First-principles data

compound; symmetry; system; functional; remark; result
amorphous InGaZnO₄ quenched at 3 K/ps; -; "Zn atom (bonded to 5 O; to 4 O without the defect; 2.54 Å from the defect) at interstitial H (charge +1; as a hydroxyl; nearest metals Ga at 2.4 Å, Zn at 2.5 Å, In at 2.9 Å, Zn at 3.0 Å and Ga at 3.3 Å)"; LAK on r²SCAN geometries; "such values missed their lab check; a learned potential made the glass"; quadrupole coupling C_Q of ⁶⁷Zn -19.4 MHz
dissociation of adsorbed SiHCl₃ into adsorbed SiHCl₂ and adsorbed Cl on Si-terminated MnP-type RhSi(011) (axes b < a < c) precovered with 12.6 Si atoms/nm²; -; 1.58 nm² cell; rev-vdW-DF2; "not checked against measurements; the surface itself rearranges; the search may have missed a lower arrangement of the layer"; reaction energy (each species adsorbed separately) -0.82 eV
reaction Rh(acac)(cod)* + H* → Rh(cod)* + Hacac* on Rh(111) precovered with 5.1 H per nm²; -; 1.57 nm² cell, Hacac: acetylacetone (enol), acac: acetylacetonate, cod: 1,5-cyclooctadiene; r²SCAN+rVV10//rev-vdW-DF2; "the same calculation in rev-vdW-DF2 missed its lab check on clean surfaces' barriers; a lower path, on which other bonds change too, may exist; the slab's lower magnetic state isn't used"; activation barrier from the separately adsorbed reactants 1.49 eV
pristine Cu₂O (111) facet; -; "Cl atom (in C3H7Cl2Si; bonded to Si) of reacted Si(nPr)Cl3 (split into C3H7Cl2Si (on Cu and O) and Cl (on Cu)), coverage 0.81 per nm²"; r²SCAN ΔSCF on r²SCAN+rVV10 geometries; "not checked against measurements; another termination may be more stable; the surface is metastable, as it has a lower form; includes a rearrangement of the slab; other products may be lower"; "core-level Cl 2p3/2 binding-energy shift (relative to Cl bonded to Si in gaseous Si(nPr)Cl3) -0.82 eV; initial-state part of the Cl 2p3/2 shift (relative to Cl bonded to Si in gaseous Si(nPr)Cl3) 0.67 eV; final-state (screening) part of the Cl 2p3/2 shift (relative to Cl bonded to Si in gaseous Si(nPr)Cl3) -1.49 eV"
acac ligand detachment from Ir(acac)3* to give Ir(acac)2* + acac* on Ir(211) with B preadsorbed at 2.2 × 10¹⁴ atoms/cm²; -; 1.82 nm² cell, acac: acetylacetonate; harmonic transition-state theory on r²SCAN+rVV10//rev-vdW-DF2; "the same calculation in rev-vdW-DF2 missed its lab check on clean surfaces' barriers; DFT didn't follow the whole path; may be too fast, as any rise to the separated fragments isn't counted"; "log10 of the forward rate constant in s⁻¹ (200 °C) 4.6; log10 of the forward rate constant in s⁻¹ (300 °C) 5.9; log10 of the forward rate constant in s⁻¹ (400 °C) 6.8; log10 of the reaction probability per collision from the gas (300 °C) 0.0"
In₂O₃ (cubic, Ia-3) with 6.25% B occupancy of the In sublattice (1.9×10²¹ cm⁻³); -; periodic array of neutral dopants, site beside 6 O, at the undoped r2SCAN lattice, site symmetry 1, no spin-orbit coupling; TASK on r²SCAN geometries; "the same calculation in HSE06 missed its lab check; another form is close in energy, and other methods may prefer it; other states lie between the host-like edges"; computed change in the band gap on doping (between the host-like band edges) 0.029 eV
CdSe; F-43m; in tension along [100], other stresses relaxed; r²SCAN; past the first instability in r2SCAN; "lowest phonon frequency (over a small supercell's wavevectors without the translations, negative if imaginary, at 27.5% tensile strain) 0.81 THz; lowest phonon frequency (over a small supercell's wavevectors without the translations, negative if imaginary, at 30% tensile strain) 0.79 THz; lowest phonon frequency (over a small supercell's wavevectors without the translations, negative if imaginary, at 32.5% tensile strain) 0.77 THz; lowest phonon frequency (over a small supercell's wavevectors without the translations, negative if imaginary, at 35% tensile strain) -1.74 THz; lowest phonon frequency (over a small supercell's wavevectors without the translations, negative if imaginary, at 37.5% tensile strain) -2.59 THz; lowest phonon frequency (over a small supercell's wavevectors without the translations, negative if imaginary, at 42.5% tensile strain) -3.81 THz"
clean zb ZnS(110) slab; -; etch step CH2F2(g) → CH2F (on 1 S) + F (on 1 Zn) (CH2F2 breaking its C-F bond), 1.22 nm² cell; HSE06-D3(BJ)//r²SCAN+rVV10; not checked against measurements; "adsorption energy before reaction (negative if bound) -0.35 eV; reaction energy (from the separated reactants to the product) 0.15 eV"
α-cristobalite SiO₂(101) surface with 4.9 single silanol groups per nm²; -; "band of the Si-O stretch of OH bonded to Si (mixed with the bend of OH bonded to Si; motion of the slab's own bonds; the 2nd highest in wavenumber of 3 such; one mode per cell) at the reacting site after the step O-HfBr3* + H → O-HfBr2* + HBr (earlier: HfBr4 binds at O-H and loses Br as HBr), 1.6 nm² cell"; r²SCAN+rVV10; "such values missed their lab check in r2SCAN+rVV10; the product may have lower forms"; harmonic wavenumber 923 cm-1
reaction of H₃O⁺(aq) with the ZrO₂ model cluster Zr(OH)₃-OZr(OH)₃ that hydrolyzes the Zr–O bond; -; 6 further explicit waters, etchant at 1 mol/L, hydrolysis; ωB97M-V/SMD//B3LYP-D4; "this method missed its lab check; the metal has fewer neighbors than in many solids, so may react far more easily than its film; the metal may hold too few waters; ωB97M-V's barriers on metals are below measured ones; forms with a further bridge, which can be much lower, were left out"; "Gibbs energy barrier at 25 °C (largest rise from the reactants or any minimum reached first) 63.2 kJ/mol; log10 of the Eyring rate per bond in s⁻¹ (25 °C, 1 mol/L of etchant) 1.7"
germanium in place of an molybdenum atom in amorphous Mo₂C; -; mean over sites; r²SCAN; "not checked against measurements; a learned potential made the glass; only 1 site gave a value; sites were chosen for an easy hop of the host's atom"; "barrier to hop into a neighbouring Mo vacancy 1.35 eV; activation energy of the vacancy hop relative to Mo's own (barrier difference less binding) 0.40 eV"
Ni(111) with its terrace covered by 1.2 I per nm²; -; etch step *NiI + *I → NiI2(g) (the Ni is an adatom, and takes I from the terrace), 0.83 nm² cell; RPBE//r²SCAN+rVV10; not checked against measurements; reaction energy (to the adsorbed products, before desorption) -0.27 eV